Computed values

Ba2In2AsP in Pmn21 by r2SCAN meta-GGA => density 5.392 g/cm3, ⟨dNN⟩ 2.851 angstrom, a-axis lattice constant 5.052 angstrom, unit-cell parameter b 7.824 angstrom, unit-cell parameter c 9.508 angstrom, average bond length from P to its 2 closest atoms 2.673 angstrom
Zr3TiFe4H4 in Fmm2 by r2SCAN meta-GGA (remark: doubtful) => E_form -0.2 eV atom⁻¹